Calculated properties

r2SCAN + spin-orbit coupling run on CoGeS [P2_1/c], valence-band holes (remark: The undoped crystal's own electrons and holes change the coefficient by 10 μV/K or more up to 10¹⁸ per cm³ at 300 K, up to 10²⁰ at 600 K and up to 10²⁰ at 900 K, and the second set's often at heavier doping and lower temperature too. Those values hang on the gap, and on giving electrons and holes the same relaxation time. r2SCAN usually makes a gap too narrow. HSE06 gives these bands a gap of 0.39 eV) finished: maximum PF/τ at 300 K = 13 ×10¹⁰ W/(m K² s), maximum PF/τ at 600 K = 35 ×10¹⁰ W/(m K² s), maximum PF/τ at 900 K = 49 ×10¹⁰ W/(m K² s)